Hf₂SnS₆ (P3̄1m, trigonal), two-dimensional structure, 2 ML / HSE12s / ionization potential 7.35 eV
In₅Sn (R32, rhombohedral) / OFR2 (remark: doubtful) / density of states within about 0.4 eV of the Fermi level 0.538 states/eV per atom
MgHg₂Zn₂Te₅ (Imm2, orthorhombic) / hybrid DFT (HSE06) / calculated band gap 1.11 eV
PtAuAgZn (P4mm) / r2SCAN+rVV10 / density of states within about 0.4 eV of the Fermi level 0.267 states/eV per atom
(100) DyMn₂Ge₂ surface (I4/mmm, tetragonal), 3.9 Å thick film / DFT-PBEsol / work function 4.24 eV
Ti₂Ta₂Ru₃Cu (R3m, rhombohedral), neutral vacant Ti site (Va_Ti) (next to 3 Cu and 5 Ru), periodic cell with 32 atoms / DFT (r2SCAN) / mean outward shift of the defect site's first shell of neighbours -0.350 Å / largest shift of a host atom 1.020 Å
Ni₃Fe (P4/mmm, tetragonal) / DFT-PBEsol / net magnetic moment 1.11 μB per atom [experiment: Ni3Fe (Cu3Au type, Pm-3m): saturation moment per atom = 1.2 μB (ordered, approximate)]
ScCo4Zn (F-43m), Mg substituting for Zn, 1 in 4 / hybrid DFT (HSE06) / density of states within about 0.4 eV of the Fermi level 0.384 states/eV per atom / spin polarisation near the Fermi level -3.18 % / net spin moment of the cell 27.85 μB / largest spin moment on one atom 2.084 μB